## BaIrPtS4O2 (C2, #5)
GGA-PBEsol results
formation energy: -0.77 eV per atom

## LaBiO2Se (P21/m)
r2SCAN+D4 results
formation energy: -2.23 eV per atom

## ordered Mg0.5Zn0.5S0.5Se0.5 (Pm, #6)
PET-OMat-S (machine-learned potential) results
formation energy: -1.03 eV per atom

## MgZrSc5Sn (Amm2, #38)
DFT-LDA results
formation energy: -0.23 eV per atom

## V2Co2Au (P4/mbm, #127)
MACE-MPA-0 (machine-learned potential) results
formation energy: -0.08 eV per atom

## Cs3IrF6 (C2/m, #12)
HSE results
formation energy: -2.41 eV per atom

## Cs3TlCd2Ti2O8 (P-4)
DFT-LDA results
remark: doubtful: it includes the strain energy of another functional's geometry
formation energy: -2.14 eV per atom

## ZrMnZn4 (F-43m, #216)
r²SCAN results
formation energy: -0.19 eV per atom

## TaNbN (Cm, #8)
MACE-MPA-0 (machine-learned potential) results
formation energy: -0.89 eV per atom

## BaCa2MgSi2O8 (P-3, #147)
optPBE-vdW results
formation energy: -3.24 eV per atom

## Hf6FeAs2 (P-62m, #189)
mBEEF results
formation energy: -0.64 eV per atom

## Sr2Hg3Al (P-6m2, #187)
SG4 results
formation energy: -0.44 eV per atom

## ordered HfPt6Al0.5Ga0.5 (I4/mmm, #139)
HSE results
formation energy: -1.01 eV per atom

## ordered BaSe0.5Te0.5 (R-3m, #166)
vdW-DF3-opt2 results
remark: doubtful: it includes the strain energy of another functional's geometry
formation energy: -1.97 eV per atom

## NbSiC2 (Pmn21, #31)
r2SCAN+D3(BJ)-ATM results
formation energy: 0.01 eV per atom

## MgY2ZnCd3 (Cm, #8)
PET-MAD-S 1.6 (machine-learned potential) results
formation energy: -0.33 eV per atom

## MnPtRhPd6 (Cm, #8)
MACE-MPA-0 (machine-learned potential) results
remark: not the ground state
formation energy: -0.10 eV per atom

## WCrB2 (I41md, #109)
HSE results
remark: doubtful: it includes the strain energy of another functional's geometry
formation energy: -0.20 eV per atom

## InAlTe3 (R3m, #160), free-standing 2D crystal, number of layers: 1
optB88-vdW results
formation energy: -0.27 eV per atom

## La5PSb4 (I4/mmm)
GGA-PBEsol results
formation energy: -1.28 eV per atom

## Pb3Se2S (Cmcm, #63)
WC results
remark: doubtful: it includes the strain energy of another functional's geometry
formation energy: -0.47 eV per atom

## Ca4PoTe3 (Pm-3m, #221)
PET-MAD-S 1.6 (machine-learned potential) results
formation energy: -1.86 eV per atom

## ordered InP0.2As0.4Sb0.4 (I-4m2, #119)
TM results
remark: doubtful: it includes the strain energy of another functional's geometry
formation energy: -0.08 eV per atom

## ordered InTe0.25S0.75 (Fmm2, #42)
HSE results
formation energy: -0.46 eV per atom

## GaAlBAs2P (C2, #5)
vdW-DF2 results
remark: doubtful: it includes the strain energy of another functional's geometry
formation energy: -0.15 eV per atom

## Zr3NbTe8 (R-3m, #166)
r²SCAN results
remark: doubtful: it includes the strain energy of another functional's geometry
formation energy: -0.90 eV per atom

## As2Se3 (C2/m, #12)
r2SCAN+rVV10 results
remark: doubtful: it includes the strain energy of another functional's geometry
formation energy: -0.12 eV per atom
observed: As2Se3 (phase not stated): formation enthalpy = -102.6 kJ/mol, or -0.2127 eV/atom

## SrInClBr2 (P21/m)
HSE results
formation energy: -1.80 eV per atom

## In4Se3S2 (C2/m)
MACE-MPA-0 (machine-learned potential) results
formation energy: -0.49 eV per atom

## Ca2Au3Zn6 (P-62m)
r²SCAN results
formation energy: -0.43 eV per atom

## MgNi5Te6 (P-31m, #162)
DFT-LDA results
remark: doubtful: it includes the strain energy of another functional's geometry
formation energy: -0.24 eV per atom

## Hf3Ti5Si8 (Pm)
GGA-PBEsol results
formation energy: -0.86 eV per atom